Simulation summary

| Crystal | Space group | Theory | Result |
|---|---|---|---|
| HgTcF$_6$ | #12 | r2SCAN+rVV10 | exfoliation energy (E$_{exf}$) 22.0 meV/Å²; exfoliation energy 76 meV per atom; single-layer ionisation potential 7.59 eV |
| Ag$_2$MnP$_2$S$_6$ | #15 | r2SCAN+rVV10 | exfoliation energy (E$_{exf}$) 20.5 meV/Å²; exfoliation energy 64 meV per atom; single-layer ionisation potential 5.84 eV; electron affinity of the monolayer 3.53 eV; layer thickness z$_{max}$ − z$_{min}$ from atomic coordinates 3.43 Å |
| Na$_2$ReCl$_6$ | #148 | r2SCAN+rVV10 | exfoliation energy (E$_{exf}$) 11.1 meV/Å²; exfoliation energy 48 meV per atom; single-layer ionisation potential 7.00 eV |
| Cu2NbSe4 | P-42m | r2SCAN+rVV10 | exfoliation energy (E$_{exf}$) 19.4 meV/Å²; exfoliation energy 90 meV per atom; monolayer DOS at E$_F$ 0.43 per eV per atom; work function of the layer 5.76 eV |
| PdZrTe$_2$ | #156 | r2SCAN+rVV10 | exfoliation energy (E$_{exf}$) 20.2 meV/Å²; exfoliation energy 80 meV per atom; ΔV$_{vac}$ across the monolayer 0.43 eV |
| Ta$_2$Te$_2$Se | #12 | r2SCAN+rVV10 | exfoliation energy (E$_{exf}$) 24.2 meV/Å²; exfoliation energy 86 meV per atom; monolayer DOS at E$_F$ 0.24 per eV per atom; monolayer band overlap 0.10 eV; work function of the layer 4.86 eV |
| Ba$_8$IrPt$_3$ | #166 | r2SCAN+rVV10 | exfoliation energy (E$_{exf}$) 31.9 meV/Å²; exfoliation energy 190 meV per atom; monolayer DOS at E$_F$ 0.99 per eV per atom; work function of the layer 2.31 eV; layer thickness z$_{max}$ − z$_{min}$ from atomic coordinates 3.23 Å |
| C10H10LiNO3 | C2 | r2SCAN+rVV10 | exfoliation energy (E$_{exf}$) 11.7 meV/Å²; exfoliation energy 8 meV per atom; single-layer ionisation potential 4.74 eV; electron affinity of the monolayer 2.37 eV |